Computed values

According to PBEsol+D3, Au₂NaKTe₂ (P-3m1) (remark: doubtful: it includes the strain energy of another functional's geometry) has an energy of formation of -0.4 eV/atom.
At the r2SCAN level, RhIrScMg (F-43m) shows a density of states within about 0.2 eV of the Fermi level of 0.392 states/eV per atom, a mean Fermi velocity of 8.135 10⁵ m/s, a Drude plasma energy (mean over directions) of 6.663 eV and a resistivity times mean free path, ρλ (mean over directions) of 9.164 10⁻¹⁶ Ω m².
At the PBEsol level, ordered Sn₀.₅Ge₂.₅C (Cmm2) shows a volume of 18 Å³/atom.
At the PBEsol level, Zn₃BeS₄ (P-43m) shows an elastic constant C44 of 54.16 GPa, a Poisson's ratio (Hill average) of 0.294, a longitudinal speed of sound in a polycrystal of 5.942 km/s, a transverse speed of sound in a polycrystal of 3.212 km/s and an elastic Debye temperature of 408.7 K.
At the r2SCAN level, HfSiC₂ (P6₃mc) shows a lattice constant a of 3.360 Å, a lattice constant c of 10.73 Å, a density of 7.303 g/cm³, a mean distance to the nearest neighbour of 1.947 Å, a shortest distance from Hf to its first shell of neighbours of 2.079 Å and a longest distance from Hf to its first shell of neighbours of 2.232 Å.
According to PBEsol+SOC, AuNi₅ (P4/mmm) has a density of states within about 0.2 eV of the Fermi level of 1.630 states/eV per atom, a largest spin moment on one atom of 0.640 μB and a largest orbital moment on one atom, in size of 0.065 μB.
According to r2SCAN, ZnMg₃O₂S₂ (Pmm2) has a volume of 14 Å³/atom.
According to PBEsol, Mg₄AuZr (P6/mmm) has a lowest optical phonon at the zone centre (negative if imaginary) of -93.69 cm⁻¹.
According to PBEsol, Al₂GaAs₃ (P3m1) (biaxial ε∥ = +1.6%, (11-20) plane) has a lattice constant a of 4.061 Å, a lattice constant c of 10.00 Å, a density of 4.102 g/cm³, a mean distance to the nearest neighbour of 2.472 Å, a shortest distance from Ga to its first shell of neighbours of 2.475 Å and a longest distance from Ga to its first shell of neighbours of 2.494 Å.
According to PBEsol, NiYSi (P-6m2) has a bulk modulus of 110 GPa.
At the SOGGA level, ordered Ba₀.₅Ca₀.₅Si₂ (I-4m2) shows a volume of 22 Å³/atom.
At the r2SCAN+D3(BJ) level, InGaSe2I2 (Cm) (-1.5% biaxial strain in the (010) plane) shows an energy relative to the unstrained cell of 1.460 meV/atom and a mean in-plane stress, positive in tension of -0.491 GPa.